Within PBEsol at r2SCAN's lattice, a defect pair of an As atom occupying a Si lattice site and a C atom occupying a Si lattice site in alpha-quartz SiO2 (P3221, #154) (charge +1, C1 symmetry, local vibrational mode: the highest of 2) (remark: its lab check passed, but had no case like this) is found to have a harmonic vibrational frequency of 1492 cm-1.
Within GGA-PBEsol, the band of the twist of SiH2 bonded to two Ge (one mode per cell) at the reacting site after the step SiH2(g) → SiH2* (at neighbouring atoms of two dimers in one row (bare Ge and bare Ge)) on Si(001)-2×1 surface without adsorbates (simulation cell of 2.4 nm²) (remark: the product may have lower forms) is found to have a harmonic frequency of 538 cm-1.
Within GGA-PBEsol, the band of the Si-N stretch of NH2 bonded to Si (mixed with the motion of the slab's own bonds; 3 modes per cell) at the reacting site before the step N-H* + MoCl5 → N-MoCl4* + HCl on (0001) surface of β-Si3N4 bearing 6.0 NH2 and 6.0 NH per square nanometer (simulation cell of 1.5 nm²) (remark: such values missed their lab check in r2SCAN+rVV10) is found to have an intensity-weighted mean harmonic frequency of 821 cm-1.
The band of the Ge-H stretch of GeH bonded to three Ge (2 modes per cell) at the reacting site before the step Ge-H* + HfCl4 → Ge-HfCl3* + HCl on Ge(100)-(2×1), with one H on each dimer atom (1.3 nm² cell) was studied in r2SCAN+rVV10, where its intensity-weighted mean harmonic frequency equals 2056 cm-1, its 0→1 transition wavenumber (Morse oscillator estimate) equals 1974 cm-1 and its harmonic frequency with H replaced by D equals 1464 cm-1.
The band of the rock of CH3 bonded to Si (mixed with the Si-O stretch of OH bonded to Si; the highest in wavenumber of 3 such; 4 modes per cell) at the reacting site after the step O-H* + SiMe3(NMe2) → O-SiMe3* + HNMe2 on (0001) face of 4H-SiC with each surface silicon capped by a single OH group (simulation cell of 1.0 nm²) was studied in r2SCAN+rVV10 (remark: an idealized termination; the product may have lower forms), where its intensity-weighted mean harmonic frequency equals 858 cm-1.
Within r²SCAN, a defect pair of a Zr atom occupying a Hf lattice site and the O self-interstitial in monoclinic HfO2 (P21/c, #14) (charge 0, at a 3-fold site of O, C1 symmetry, local vibrational mode: the only one, mainly a stretch of O-O) (remark: its lab check passed, but had no case like this) is found to have a harmonic vibrational frequency of 924 cm-1, a harmonic vibrational frequency with ¹⁸O substituted for ¹⁶O at the defect O atom of 898 cm-1 and a harmonic vibrational frequency with one ¹⁶O atom 1.48 Å from the defect's O replaced by ¹⁸O of 898 cm-1.
Zn on In's site next to interstitial H in bixbyite In2O3 (Ia-3) (charge 0, C1 symmetry, local vibrational mode: the highest of 3, mainly a stretch of O-H) was studied in RPBE at r2SCAN's lattice (remark: rough, as the stretch pulls hard on its neighbours), where its harmonic vibrational frequency equals 2713 cm-1.
A gain peak (mostly the O-H stretch of hydrogen-bonded OH bonded to two Al) in the infrared difference spectrum (after less before, reacting groups only, field normal to the surface, 20 cm-1 line width) of the step O-HfCl3* + H2O → O-HfCl2(OH)* + HCl (earlier: HfCl4 binds at O-H and loses Cl as HCl) on α-Al2O3(0001) (hydroxylated, bridging OH: 15.3 nm⁻²) (simulation cell of 1.4 nm²) was studied in r2SCAN+rVV10 (remark: such values missed their lab check in r2SCAN+rVV10; the product may have lower forms), where its harmonic frequency equals 3682 cm-1.